{"compound": "acid hydrolysis of the Si-O bond in the silicon oxynitride cluster model SiF3-OSi(NH2)3 by aqueous H3O⁺", "system": "with 3 extra explicit water molecules and 1 M etchant, via an associative route", "method": "r2SCAN-D4/SMD//B3LYP-D4", "remark": "this method missed its lab check; the change with temperature is unreliable", "log10 of the Eyring rate per bond in s⁻¹ (80 °C, 1 mol/L of etchant)": 8.2, "log10 of the Eyring rate per bond in s⁻¹ (160 °C, 1 mol/L of etchant)": 9.2}